compound & case & method & remark & ΔE_overall per atom removed [eV] \\
\hline
a-Al2O3 with an areal fluorine density of 7.2×10¹⁴ cm⁻² & reaction Al* + 3 F* + CH3OH(g) → Al vacancy + AlF2(OCH3)(g) + HF(g) at a top Al atom (originally bonded to 2 O and 2 F), 1.11 nm² cell & HSE06-D3(BJ)//r²SCAN+rVV10 & r2SCAN+rVV10 missed its lab check on which materials etch; one patch of a glass that a learned potential made; the surface is metastable, as it has a lower form & 3.67 \\